Computed values

r²SCAN predicts that PbGe3Sn2S2Se4 in Amm2 has a hole eff. mass (directional harmonic avg.) of 0.130 m_e.
rVV10 predicts that HfZrTiS6 in Cm (remark: doubtful) has an average electron effective mass of 0.78 m_e.
rev-vdW-DF2 gives HfZr2In9 in Fmmm a density of states N(E) averaged over approximately EF ± 0.4 eV of 0.390 states/eV per atom.
HSE06 gives K3Ag2AuCl6 in C2/m (remark: without LO-TO splitting) a highest phonon wavenumber at q = 0 (without LO–TO splitting) of 337 cm⁻¹.
PET-OMAD-S (machine-learned potential) predicts that NbWMo4 in Cmm2 has a Hill-averaged shear modulus GH of 88.53 GPa, a Hill Young's modulus EH of 237.0 GPa, a Poisson's ratio (Voigt–Reuss–Hill average) of 0.339, a longitudinal sound speed in the polycrystalline material of 5.586 km/s, a polycrystalline transverse sound velocity of 2.759 km/s and a ΘD (elastic) of 368.1 K.
r²SCAN predicts that Nb3VNi4 in I4mm has a formation enthalpy of -0.12 eV atom⁻¹.
PBEsol gives Sn2Si3C3 in Pm a volume per atom of 14.9 A^3/atom.
r²SCAN+D3(BJ) predicts that BSCl in P21/m (remark: without LO-TO splitting) has a highest phonon wavenumber at q = 0 (without LO–TO splitting) of 934 cm⁻¹.
PET-OMat-S (machine-learned potential) gives CuSn5 in Cmmm an incompressibility of 51 GPa.
r²SCAN predicts that HfSn3O8 in P2/m has a calculated bandgap energy of 2.38 eV.
PBEsol gives ordered Ge0.25Si0.75 in P-4m2 (+3% shear deformation between [100] and [001]) an elastic strain energy of 4.151 meV per atom and a σ_shear of 2.152 GPa.
PET-OMat-S (machine-learned potential) predicts that CrB-type YSi (uniaxial strain ∥ [100]: +0.8%) has a lowest zone-center optical phonon frequency (negative if imaginary) of 142.0 cm⁻¹.
HSE06 gives LaCoCu2 in R3m (remark: without LO-TO splitting) a highest phonon wavenumber at q = 0 (without LO–TO splitting) of 239 cm⁻¹.
r²SCAN-L predicts that WMoSSe3 in P3m1 (remark: doubtful: it includes the strain energy of another functional's geometry) has a formation enthalpy of -0.70 eV atom⁻¹.
r²SCAN+SOC predicts that MgMo4AlC2 in P-6m2 has a formation enthalpy of -0.10 eV atom⁻¹.
TASK gives Y4AlGaN6 in C2/m a hole eff. mass (directional harmonic avg.) of 0.580 m_e.